Relaxed structures from a DFT study of these cases:
- the reaction Ga(HCOO)* + F* + HCOOH(g) → Ga(HCOO)2* + HF(g) at a top Ga atom (originally bonded to 5 F) on amorphous GaF3
- the reaction Ga(HCOO)2* + F* → Ga vacancy + GaF(HCOO)2(g) at a top Ga atom (originally bonded to 5 F) on amorphous GaF3
- the reaction Ga* + 3 F* → Ga vacancy + GaF3(g) at a top Ga atom (originally bonded to 5 F) on amorphous GaF3
- the reaction Ga* + 3 F* + 2 HCOOH(g) → Ga vacancy + GaF(HCOO)2(g) + 2 HF(g) at a top Ga atom (originally bonded to 5 F) on amorphous GaF3
- the vacancy left by removing a top Ga atom (originally bonded to 5 F) and 3 F on amorphous GaF3
- a top Ga atom (originally bonded to 5 F) carrying 1 HCOO (the surface has 1 F fewer) on amorphous GaF3
- a top Ga atom (originally bonded to 5 F) carrying 2 HCOO (the surface has 2 F fewer) on amorphous GaF3

They can include metastable forms and reference structures, such as a clean host or a free molecule. Learned potentials proposed many of the starting structures, and made any amorphous part.

A slab (C2F70Ga24H2O4), relaxed in r2SCAN+rVV10 with the first 37 atoms held:
102
Lattice="11.8 0 0 0 11.8 0 0 0 30" pbc="T T F"
F 5.499 10.3 6
F 2.721 4.565 6.251
F 8.123 4.655 6.911
F 0.906 1.278 6.956
F 5.497 5.391 7.026
F 10.036 0.454 7.3
F 3.39 7.111 7.346
F 7.75 7.463 7.412
Ga 3.699 5.171 7.524
F 10.577 3.028 7.555
Ga 5.578 10.918 7.602
F 7.37 11.511 7.599
F 5.22 0.968 7.843
Ga 7.06 5.948 7.872
F 0.721 6.88 7.936
F 3.733 10.646 8.024
Ga 11.488 1.407 8.189
F 8.195 2.291 8.338
F 4.308 3.477 8.263
Ga 9.163 3.945 8.331
F 10.085 5.64 8.307
F 1.759 9.291 8.547
Ga 8.721 0.465 8.625
Ga 2.305 7.481 8.839
F 2.752 1.047 8.898
F 10.232 8.165 8.928
F 5.935 9.578 8.884
F 2.911 5.622 9.138
F 5.808 6.727 9.138
F 9.158 10.447 9.086
Ga 2.246 11.035 9.052
F 0.512 11.544 9.05
Ga 4.396 1.905 9.258
F 7.716 4.903 9.253
Ga 11.276 6.661 9.362
F 0.51 2.511 9.515
F 10.194 1.097 9.606
F 3.758 8.162 9.835
F 0.278 5.081 9.908
F 9.915 3.663 9.998
F 4.702 0.146 10.162
F 5.95 2.235 10.234
F 1.035 7.475 10.233
Ga 5.636 8.225 10.233
Ga 9.258 9.048 10.239
F 7.738 0.439 10.263
F 7.608 8.197 10.326
F 3.471 2.789 10.632
F 2.715 10.671 10.819
Ga 11.548 3.561 10.893
F 10.107 6.732 10.874
F 10.914 9.177 11.133
F 8.029 3.078 11.374
F 5.795 4.699 11.419
F 5.284 9.644 11.385
F 1.525 1.137 11.634
Ga 7.093 1.473 11.69
F 2.939 5.948 11.729
F 8.756 10.068 11.725
F 1.394 3.8 11.76
F 5.386 7.162 11.77
Ga 4.352 11.223 11.844
F 11.035 2.158 12.024
F 10.732 4.586 12.241
F 6.078 0.026 12.326
Ga 2.684 2.555 12.321
F 8.288 5.756 12.29
F 11.172 11.389 12.266
F 3.822 1.079 12.617
Ga 7.256 4.248 12.649
Ga 4.634 5.583 12.594
F 0.165 6.82 12.652
Ga 10.112 6.252 12.811
F 8.461 0.942 12.935
F 6.227 2.598 12.926
F 2.211 8.295 12.925
Ga 10.318 9.803 12.85
Ga 0.278 1.01 13.077
F 3.772 3.879 13.051
F 9.606 8.082 13.094
Ga 1.908 6.463 13.22
F 3.613 10.374 13.314
F 1.524 2.261 13.797
F 6.074 5.225 13.775
F 0.076 9.362 13.815
O 8.451 3.551 13.909
F 3.74 6.492 13.942
Ga 1.928 9.773 14.029
F 1.406 11.535 13.959
F 9.474 10.653 14.226
F 1.42 5.269 14.372
F 10.839 1.075 14.462
F 9.982 5.879 14.517
Ga 8.971 0.685 14.769
C 8.598 3.467 15.153
O 7.174 0.069 15.333
F 2.307 9.236 15.62
O 8.882 2.378 15.709
H 8.51 4.355 15.784
C 7.693 11.467 16.423
O 8.928 11.614 16.603
H 7.064 11.002 17.186

A slab (C2F70Ga24H2O4), relaxed in r2SCAN+rVV10 with the first 37 atoms held:
102
Lattice="11.8 0 0 0 11.8 0 0 0 30" pbc="T T F"
F 5.499 10.3 6
F 2.721 4.565 6.251
F 8.123 4.655 6.911
F 0.906 1.278 6.956
F 5.497 5.391 7.026
F 10.036 0.454 7.3
F 3.39 7.111 7.346
F 7.75 7.463 7.412
Ga 3.699 5.171 7.524
F 10.577 3.028 7.555
Ga 5.578 10.918 7.602
F 7.37 11.511 7.599
F 5.22 0.968 7.843
Ga 7.06 5.948 7.872
F 0.721 6.88 7.936
F 3.733 10.646 8.024
Ga 11.488 1.407 8.189
F 8.195 2.291 8.338
F 4.308 3.477 8.263
Ga 9.163 3.945 8.331
F 10.085 5.64 8.307
F 1.759 9.291 8.547
Ga 8.721 0.465 8.625
Ga 2.305 7.481 8.839
F 2.752 1.047 8.898
F 10.232 8.165 8.928
F 5.935 9.578 8.884
F 2.911 5.622 9.138
F 5.808 6.727 9.138
F 9.158 10.447 9.086
Ga 2.246 11.035 9.052
F 0.512 11.544 9.05
Ga 4.396 1.905 9.258
F 7.716 4.903 9.253
Ga 11.276 6.661 9.362
F 0.51 2.511 9.515
F 10.194 1.097 9.606
F 3.755 8.162 9.834
F 0.281 5.084 9.913
F 9.91 3.669 10
F 4.7 0.146 10.158
F 5.956 2.235 10.23
F 1.031 7.479 10.231
Ga 5.63 8.225 10.233
Ga 9.252 9.051 10.237
F 7.734 0.439 10.252
F 7.607 8.2 10.33
F 3.466 2.777 10.638
F 2.717 10.67 10.818
Ga 11.547 3.56 10.884
F 10.095 6.697 10.868
F 10.902 9.15 11.148
F 8.031 3.106 11.415
F 5.788 4.704 11.436
F 5.27 9.64 11.39
F 1.517 1.112 11.653
Ga 7.11 1.471 11.698
F 2.926 5.955 11.726
F 8.756 10.057 11.745
F 1.389 3.79 11.76
F 5.379 7.164 11.769
Ga 4.358 11.231 11.845
F 11.026 2.133 11.962
F 6.087 0.018 12.309
Ga 2.676 2.544 12.329
F 10.732 4.551 12.262
F 11.143 11.357 12.31
F 8.288 5.718 12.35
F 3.821 1.079 12.623
Ga 4.619 5.585 12.594
F 0.159 6.809 12.63
Ga 7.223 4.226 12.701
Ga 10.116 6.22 12.804
F 8.537 0.98 12.856
F 6.196 2.591 12.906
F 2.196 8.311 12.91
Ga 10.301 9.759 12.867
Ga 0.239 1.02 13.073
F 3.749 3.886 13.054
F 9.583 8.035 13.088
Ga 1.902 6.477 13.216
F 3.587 10.397 13.317
F 1.501 2.258 13.796
F 6.045 5.232 13.797
F 0.062 9.319 13.842
F 3.73 6.513 13.934
O 8.344 3.504 14.041
Ga 1.922 9.783 14.025
F 1.332 11.528 14.001
O 9.444 10.577 14.327
F 10.758 1.2 14.395
F 1.408 5.304 14.386
F 10.016 5.877 14.525
Ga 8.829 1.016 14.796
F 7.129 0.661 15.039
C 8.624 3.608 15.27
F 2.247 9.228 15.623
C 9.695 10.544 15.591
H 8.541 4.563 15.789
O 9.022 2.597 15.895
H 10.085 9.632 16.048
O 9.472 11.562 16.253

A slab (C2F70Ga24H2O4), relaxed in r2SCAN+rVV10 with the first 37 atoms held:
102
Lattice="11.8 0 0 0 11.8 0 0 0 30" pbc="T T F"
F 5.499 10.3 6
F 2.721 4.565 6.251
F 8.123 4.655 6.911
F 0.906 1.278 6.956
F 5.497 5.391 7.026
F 10.036 0.454 7.3
F 3.39 7.111 7.346
F 7.75 7.463 7.412
Ga 3.699 5.171 7.524
F 10.577 3.028 7.555
Ga 5.578 10.918 7.602
F 7.37 11.511 7.599
F 5.22 0.968 7.843
Ga 7.06 5.948 7.872
F 0.721 6.88 7.936
F 3.733 10.646 8.024
Ga 11.488 1.407 8.189
F 8.195 2.291 8.338
F 4.308 3.477 8.263
Ga 9.163 3.945 8.331
F 10.085 5.64 8.307
F 1.759 9.291 8.547
Ga 8.721 0.465 8.625
Ga 2.305 7.481 8.839
F 2.752 1.047 8.898
F 10.232 8.165 8.928
F 5.935 9.578 8.884
F 2.911 5.622 9.138
F 5.808 6.727 9.138
F 9.158 10.447 9.086
Ga 2.246 11.035 9.052
F 0.512 11.544 9.05
Ga 4.396 1.905 9.258
F 7.716 4.903 9.253
Ga 11.276 6.661 9.362
F 0.51 2.511 9.515
F 10.194 1.097 9.606
F 3.755 8.162 9.834
F 0.281 5.084 9.913
F 9.909 3.669 10
F 4.7 0.146 10.159
F 5.956 2.235 10.229
F 1.031 7.479 10.231
Ga 5.63 8.226 10.233
Ga 9.252 9.051 10.237
F 7.734 0.439 10.252
F 7.607 8.2 10.331
F 3.466 2.777 10.638
F 2.717 10.67 10.817
Ga 11.547 3.56 10.883
F 10.094 6.697 10.869
F 10.902 9.15 11.148
F 8.031 3.105 11.416
F 5.788 4.704 11.436
F 5.27 9.64 11.391
F 1.517 1.112 11.653
Ga 7.11 1.471 11.698
F 2.927 5.955 11.725
F 8.755 10.057 11.745
F 1.389 3.79 11.759
F 5.38 7.164 11.769
Ga 4.357 11.231 11.845
F 11.025 2.133 11.962
F 6.087 0.018 12.31
Ga 2.676 2.544 12.328
F 10.732 4.551 12.262
F 11.143 11.357 12.311
F 8.288 5.717 12.352
F 3.821 1.08 12.623
Ga 4.619 5.585 12.594
F 0.159 6.81 12.63
Ga 7.223 4.226 12.701
Ga 10.116 6.22 12.804
F 8.536 0.98 12.857
F 6.196 2.591 12.905
F 2.196 8.311 12.911
Ga 10.3 9.759 12.867
Ga 0.239 1.021 13.073
F 3.749 3.886 13.053
F 9.583 8.035 13.089
Ga 1.902 6.477 13.215
F 3.586 10.398 13.316
F 1.501 2.258 13.796
F 6.044 5.231 13.797
F 0.061 9.319 13.843
F 3.73 6.513 13.933
O 8.342 3.503 14.044
Ga 1.921 9.784 14.025
F 1.331 11.528 14.002
O 9.442 10.577 14.327
F 10.757 1.203 14.395
F 1.409 5.301 14.383
F 10.017 5.877 14.525
Ga 8.828 1.024 14.797
F 7.127 0.675 15.04
C 8.625 3.613 15.271
F 2.247 9.229 15.624
C 9.692 10.548 15.59
H 8.542 4.569 15.787
O 9.026 2.605 15.898
H 10.082 9.637 16.052
O 9.468 11.567 16.25

A slab (C2F70Ga24H2O4), relaxed in r2SCAN+rVV10 with the first 37 atoms held:
102
Lattice="11.8 0 0 0 11.8 0 0 0 30" pbc="T T F"
F 5.499 10.3 6
F 2.721 4.565 6.251
F 8.123 4.655 6.911
F 0.906 1.278 6.956
F 5.497 5.391 7.026
F 10.036 0.454 7.3
F 3.39 7.111 7.346
F 7.75 7.463 7.412
Ga 3.699 5.171 7.524
F 10.577 3.028 7.555
Ga 5.578 10.918 7.602
F 7.37 11.511 7.599
F 5.22 0.968 7.843
Ga 7.06 5.948 7.872
F 0.721 6.88 7.936
F 3.733 10.646 8.024
Ga 11.488 1.407 8.189
F 8.195 2.291 8.338
F 4.308 3.477 8.263
Ga 9.163 3.945 8.331
F 10.085 5.64 8.307
F 1.759 9.291 8.547
Ga 8.721 0.465 8.625
Ga 2.305 7.481 8.839
F 2.752 1.047 8.898
F 10.232 8.165 8.928
F 5.935 9.578 8.884
F 2.911 5.622 9.138
F 5.808 6.727 9.138
F 9.158 10.447 9.086
Ga 2.246 11.035 9.052
F 0.512 11.544 9.05
Ga 4.396 1.905 9.258
F 7.716 4.903 9.253
Ga 11.276 6.661 9.362
F 0.51 2.511 9.515
F 10.194 1.097 9.606
F 3.761 8.16 9.834
F 0.287 5.083 9.904
F 9.915 3.672 10.001
F 4.711 0.168 10.165
F 5.981 2.263 10.178
F 1.035 7.482 10.229
Ga 5.64 8.225 10.233
F 7.747 0.436 10.272
F 7.619 8.216 10.333
Ga 9.274 9.06 10.257
F 3.505 2.79 10.641
F 2.721 10.673 10.817
Ga 11.561 3.564 10.885
F 10.119 6.706 10.891
F 10.917 9.184 11.163
F 8.047 3.081 11.434
F 5.268 9.649 11.38
F 5.854 4.724 11.452
Ga 7.037 1.5 11.636
F 1.564 1.126 11.668
F 1.419 3.791 11.748
F 2.986 5.963 11.729
F 5.422 7.183 11.781
F 8.769 10.069 11.764
Ga 4.338 11.226 11.842
F 11.071 2.117 11.946
F 6.069 0.016 12.304
Ga 2.722 2.574 12.336
F 10.769 4.546 12.268
F 8.35 5.664 12.426
F 11.181 11.383 12.362
F 3.846 1.086 12.621
Ga 4.679 5.595 12.61
F 0.214 6.804 12.626
Ga 7.263 4.196 12.758
Ga 10.172 6.219 12.848
F 6.139 2.607 12.866
F 2.246 8.307 12.935
Ga 10.332 9.779 12.909
Ga 0.309 1.039 13.094
F 8.237 1.055 13.063
F 3.793 3.907 13.055
F 9.611 8.045 13.097
Ga 1.952 6.47 13.219
F 3.611 10.398 13.327
F 1.593 2.282 13.819
F 6.091 5.225 13.817
F 0.11 9.317 13.83
F 3.777 6.516 13.945
F 1.39 11.537 14.026
F 8.318 3.442 14.082
Ga 1.943 9.776 14.052
O 10.811 1.361 14.405
F 1.468 5.26 14.358
O 9.544 10.639 14.358
F 10.133 5.881 14.557
Ga 8.048 1.644 14.878
C 8.391 10.561 14.878
H 7.904 9.58 14.957
O 7.786 11.546 15.34
C 10.668 1.913 15.527
F 6.525 2.104 15.568
F 2.326 9.233 15.641
O 9.524 2.055 16.023
H 11.529 2.273 16.097
